According to ωB97M-V//r2SCAN+rVV10, the reaction [C6H5N]H* + Hf(NMe2)4 → [C6H5N]Hf(NMe2)3* + HNMe2 (Hf(NMe2)4 = tetrakis(dimethylamido)hafnium) at a full inhibitor layer of aniline (bound by aniline + OH* → C6H6N* + H2O; 4.5 per nm²) on amorphous Al2O3 surface with an OH density of 7.2 nm⁻² (A = 1.11 nm² per cell) (remark: not checked against measurements; from a constrained structure, not a true saddle; one patch of a glass that a learned potential made; the slab has a lower form) has an ETS relative to the separated reactants of 4.09 eV and an activation energy Ea referenced to the adsorbed state of 4.92 eV.

According to r2SCAN on r2SCAN+rVV10 geometries, a surface F atom (bonded to Hf, and to Hf of the adsorbate; 0.3 Å below the adsorbate-free surface's top heavy atom) beside intact adsorbed Hf(NMe2)4 on surface-fluorinated (-111)-oriented monoclinic HfO2 (fluorine areal density 18.3 nm⁻²) (adsorbed at a surface density of 0.76 × 10¹⁴ per cm²) (remark: the surface is metastable, as it has a lower form; a bond of the surface opens) has a Bader atomic charge q(F) in the electronic ground state of -0.75 e and a Bader atomic charge q(F) in the core-hole final state, hole charge counted of -0.03 e.

At the HISS level, a Si dangling bond (backed by two O and one Si) near the interface of SiO2 on Si(001) (model 2) (0.9 Å into the amorphous SiO2 from interface 1, Fermi level at the VBM of Si, against H2 molecules) (remark: one site in one model; the defect moves or rebonds away from this site; not checked against measurements) shows a defect formation energy at charge +1, measured from the H-passivated configuration of the site of -0.42 eV.

At the ωB97M-V/SMD//B3LYP-D4 level, the aqueous reaction CH3C(O)OOH + SiH3(GeH3) → CH3COOH + SiH2(OH)(GeH3) (undissociated molecules at 1 mol/L in pure water, no explicit solvent) (remark: checked against only a few measurements) shows a ΔrG(25 °C) of -410.6 kJ mol⁻¹ and an electronic energy difference ΔEel (products minus reactants) of -419.2 kJ mol⁻¹.

At the PBE0-D3(BJ)/SMD//B3LYP-D4 with no outer waters level, the aqueous ligand substitution [RuO(OH)4] + HF → [RuO2F(OH)(H2O)] + H2O (remark: not checked against measurements, and ωB97M-V/SMD's mean absolute error on binding constants is 8.1 log units) shows a logarithmic equilibrium constant log K at 25 °C of -1.2.

According to PBE0-D3(BJ)//ωB97X-D3(BJ), gaseous ZnEt(NEtMe) (name: ethyl(ethylmethylamido)zinc) (remark: not checked against measurements) has a vertical ionisation energy (VIE) of 7.26 eV and an adiabatic IE of 7.04 eV.

At the harmonic transition-state theory on optB88-vdW//rev-vdW-DF2 level, the reaction Ti(HN(CH3)2)(N(CH3)2)N* → Ti(N(CH3)2)N* + HN(CH3)2* on N/Ti-terminated TiN(100) (remark: the same calculation in rev-vdW-DF2 missed its lab check on barriers) shows a lg(k_fwd/s⁻¹) at 200 °C of 2.0, a lg(k_fwd/s⁻¹) at 300 °C of 3.9, a lg(k_fwd/s⁻¹) at 400 °C of 5.2 and a common logarithm of the rate constant of the back reaction in s⁻¹ per site, at 300 °C and unit coverages of 8.9.

At the PBE0-D3(BJ) on r2SCAN+rVV10 geometries level, the reaction Si-F + HBr → Si-Br + HF of one molecule with one Si-F bond in fluorosilicate glass (SiOF) with 7% F (modelled as Si36F8O68) (at one 1.58 Å bond picked as typical, with the attacked Si bonded to F at 1.58, O at 1.60, O at 1.60 and O at 1.63 Å, and the leaving F to 1 Si) (remark: not checked against measurements; the glass is a bond-switching model) shows a pre-reaction complex (PRC) formation energy from the free gas molecule and the empty glass host of -0.11 eV.

At the rev-vdW-DF2 level, the reaction Ir(cod)(Cp)* + O* → Ir(cod)* + cyclo[CH(O)CHCHCHCH]* on Ir(211) (cod: 1,5-cyclooctadiene) (remark: this method puts whole depositions too far uphill) shows a ΔrE for separately adsorbed species of -2.81 eV.

At the B2GP-PLYP-D3(BJ)//ωB97X-D3(BJ) level, the gas-phase ion-pair formation e⁻ + GeCl3(SMe) → GeCl3⁻ + SMe⁺ + e⁻ (remark: not checked against measurements) shows a 0 K thermochemical threshold energy of 8.40 eV.

At the r2SCAN+rVV10 level, SiH(NMe2)3 adsorbed on bare Pt(111) (0.94 intact molecules per nm²) (remark: this method missed its lab check; at best metastable, as a reacted form is lower in r2SCAN+rVV10) shows an adsorption energy (negative if bound) of -2.07 eV.

At the r2SCAN+rVV10 level, Rh_3 on α-cristobalite SiO2(101) with 4.9 Cl/nm² (lowest-energy structure found, unreacted with the surface) (remark: this method missed its lab check; rests on an intact structure that is metastable against reacting with the surface; the heaped form may be barely stable, or a saddle) shows an average adatom–adatom binding energy per atom of the cluster, isolated-adatom reference (positive = attractive) of 0.86 eV, an energy cost of splitting off one atom as an isolated adatom of 1.61 eV, a ΔE per atom relative to bulk metal of 3.49 eV and an energy released per atom on forming the adsorbed cluster from free gas-phase atoms (positive if exothermic) of 2.30 eV.

According to HISS, interstitial C in β-Si3N4 in P63/m (net spin 1 μB at charge -1 and 0 μB at charge -2, in a metastable form at charge -1) (remark: such values missed their lab check) has a relaxation energy in charge state -1, from the equilibrium geometry of charge state -2 of 1.50 eV, a SHR in charge state -1, from the geometry of charge state -2 of 38, an energy of the effective phonon mode at charge -1, 1D configuration coordinate for the -1/-2 transition of 35 meV, a relaxation energy in charge state -2, from the equilibrium geometry of charge state -1 of 1.40 eV, a SHR in charge state -2, from the geometry of charge state -1 of 25 and an energy of the effective phonon mode at charge -2, 1D configuration coordinate for the -1/-2 transition of 52 meV.

At the RPBE level, ordered Mg-for-Ga substitution (1 per 8 Ga sites) in gallium(III) arsenide in #216 (electrically neutral F-43m cell of Ga7MgAs8, shear loading along [11-2] on (111), fully relaxed apart from the imposed shear) shows a Cauchy shear stress τ under 1.4% shear deformation of 0.29 GPa, a Cauchy shear stress τ under 3.5% shear deformation of 0.73 GPa, a Cauchy shear stress τ under 7% shear deformation of 1.43 GPa, a Cauchy shear stress τ under 10.5% shear deformation of 2.10 GPa, a Cauchy shear stress τ under 14% shear deformation of 2.70 GPa and a Cauchy shear stress τ under 17.5% shear deformation of 3.20 GPa.

According to HSE06-D3(BJ)//r2SCAN+rVV10, the ligand transfer O* + SOCl2 → O-SOCl* + Cl*, which hands Cl to a top In atom (originally bonded to 5 O) on bare bixbyite In2O3(111) (1.78 nm² cell) (remark: not checked against measurements) has a reactant adsorption energy before reaction (negative means binding) of -1.11 eV.

According to CCSD(T)//PBE0-D3(BJ), the gas-phase reaction Si(SiH3)(OMe)3 → Si(OMe)3 + SiH3 has a bond dissociation enthalpy at 298 K of 334.4 kJ mol⁻¹.

According to ωB97M-V//ωB97X-D3(BJ), the gas-phase reaction HfCl4 + HOSiH2OSiH2OH → Hf(OSiH2OSiH2OH)Cl3 + HCl (second reactant: a molecular model of a pair of neighbouring silanols; surface modeled: silica) (remark: not checked against measurements; the new group bends back onto the metal, which a surface may not allow) has an enthalpy change of the reaction at 298 K of -59.1 kJ mol⁻¹, a Gibbs free energy of the products relative to the reactants at 100 °C and 1 bar of -45.4 kJ mol⁻¹, a Gibbs free energy of the products relative to the reactants at 200 °C and 1 bar of -41.7 kJ mol⁻¹, a Gibbs free energy of the products relative to the reactants at 300 °C and 1 bar of -38.2 kJ mol⁻¹ and a Gibbs free energy of the products relative to the reactants at 400 °C and 1 bar of -34.8 kJ mol⁻¹.

At the HSE06 level, interstitial H near the Si(001)/Al2O3 interface (0.2 Å into the Si from interface 2, the lower (001) face of Si against Al2O3, bonded to 1 O at charge +1, bonded to 1 Si at charge -1) (remark: one site in one model) shows a net spin magnetic moment in charge state +1 of 0.00 Bohr magnetons, a nearest-neighbor distance of the H atom, to O, charge state +1 of 0.996 Å and an intrinsic atomic orbital charge, H atom, q = +1 of 0.41 e.

According to ωB97X-D3(BJ), gaseous V(CF3)Cl3⁺ (singlet, cation of: trichloro(trifluoromethyl)vanadium) has a Hirshfeld charge on V of 0.43 e, a sum of Hirshfeld atomic charges over the CF3 group of 0.17 e and a Hirshfeld atomic charge of each Cl of 0.13 e.

At the B2GP-PLYP-D3(BJ)//ωB97X-D3(BJ) level, gaseous MoCp(NH2) (name: amido(cyclopentadienyl)molybdenum) (remark: the singlet is spin-contaminated, so the true gap is probably about twice this) shows a ΔE(triplet → singlet) excluding zero-point energy of 0.23 eV.

At the rev-vdW-DF2 level, the band of the wag of OH2 bonded to Al (the lower in wavenumber of 2 such; one mode per cell) on AlN(0001) with H2O on one quarter of the topmost Al atoms and OH on all the others (in-plane cell area of 1.0 nm²) (remark: not checked against measurements; the slab has an unscreened polarization field) shows an infrared band strength per cell for out-of-plane polarisation of 30 km/mol.

According to CCSD(T)//ωB97X-D3(BJ), the dissociative attachment of a free electron to PH2(NH2) (gas phase, products PH(NH2)⁻ and H) (remark: not checked against measurements) has a 0 K thermochemical threshold energy of 2.60 eV.

According to HSE06, La3Al in #221 (r2SCAN lattice parameters and atomic positions) (remark: the lattice has imaginary phonons at 295 K in one or more functionals) has an average carrier speed at the Fermi level of 4.53 ×10⁵ m/s.

According to transition-state theory on r2SCAN-D4//PBE0-D3(BJ), the gas-phase reaction BH2(NHtBu) → BH2(NH2) + Me2C=CH2 (remark: not checked against measurements) has a log10 of the high-pressure-limit unimolecular rate constant k∞ in s⁻¹ at 200 °C of -19.6, a log10 of the high-pressure-limit unimolecular rate constant k∞ in s⁻¹ at 300 °C of -13.6 and a log10 of the high-pressure-limit unimolecular rate constant k∞ in s⁻¹ at 400 °C of -9.3.

According to detailed balance with unit sticking on optB88-vdW//rev-vdW-DF2, Al(C2H5)2Cp adsorbed on Al-terminated γ-TiAl(110) (remark: the same calculation in rev-vdW-DF2 missed its lab check on binding energies; some starts fell apart, so it may be short-lived) has a log10 of the thermal desorption rate constant k_des in s⁻¹ at 200 °C of 7.1, a log10 of the thermal desorption rate constant k_des in s⁻¹ at 300 °C of 9.2 and a log10 of the thermal desorption rate constant k_des in s⁻¹ at 400 °C of 10.6.

At the PBEsol level, a 3-atom Rh cluster on Si(100)-(2×1), with one F on each dimer atom (lowest form found, including any reaction with the surface) (remark: the same calculation in r2SCAN+rVV10 missed its lab check; an atom lies within the surface; may include a change of the surface itself; it reacts with the surface, and a lower structure may well be missing) shows an average adatom–adatom binding energy per atom of the cluster, isolated-adatom reference (positive = attractive) of 0.30 eV.

At the r2SCAN level, an interstitial Tl impurity in carbon-doped silicon oxide (SiCOH) with 2 CH3 per 3 Si (EF = Eg/2 above the VBM) (remark: not checked against measurements; the glass is a bond-switching model) shows a lowest-energy charge state of 1 e.

According to LDA, vacancy-compensated Sm-doped Pca2₁ Hf0.5Zr0.5O2, Sm on 6.25% of cation sites and vacancies on 1.56% of O sites (fully relaxed, single Hf15Zr15Sm2O63 SQS) has a direction-averaged clamped-strain static permittivity of 23.2, a long-axis (a) static dielectric constant, strain-clamped of 20.2, a static dielectric constant along b at fixed strain of 24.7 and a clamped static relative permittivity along the polar axis c of 24.6.

According to HSE06 (relaxed in HSE06), interstitial O in amorphous In-Ga oxide (In:Ga = 1:5) (at a site where it rests at charge 0 as a peroxide ion, with O bonded to Ga at 1.94 Å, Ga at 1.95 Å, and O bonded to Ga at 1.94 Å) (remark: a learned potential made the glass; not checked against measurements, and a related check on crystals missed; the RPA puts such levels lower in energy; one site in one model; includes a lasting rearrangement of the glass) has a (0/-2) CTL below the CBM of 1.28 eV.

At the r2SCAN on r2SCAN+rVV10 geometries level, a free-standing (101) film of 12 cation layers cut from monoclinic (P21/c) ZrO2 (bare) (remark: not checked against measurements) shows a γ_surf (mean of both faces) of 1.7 J/m2, an energy with respect to the bulk monoclinic (P21/c) phase of 367.5 meV per cation and a magnitude of the vacuum-level offset between the two faces of 0.01 eV.

According to ωB97M-V//ωB97X-D3(BJ), the gas-phase dissociation MoCl4I⁺ → MoCl4 + I⁺ (remark: not checked against measurements; includes a large, rough spin-orbit shift; unsure, as CCSD(T) disagrees; a ground state's spin is unsure) has a dissociation energy (T = 0 K) of 1.44 eV.

According to HSE06, a copper-on-silicon substitution in zinc-blende SiGe (ordered alloy, lowest-energy configuration for each charge state) (remark: the spin is unsure; not checked against measurements) has a defect relaxation volume for q = 0 of -0.1 Å^3, a lower bound over defect orientations of the formation energy change per unit tensile biaxial strain in the (001) plane, defect charge 0 of -18 meV/%, a largest (most positive or least negative) strain derivative of the formation energy among defect orientations, (001) biaxial tension, q = 0 of 39 meV/%, a rate of change of the formation energy with uniaxial-stress tensile strain along [110], q = 0, lowest value over orientations of -16 meV/% and a strain sensitivity of the defect formation energy under [110] uniaxial tensile stress, signed maximum over orientations (q = 0) of 33 meV/%.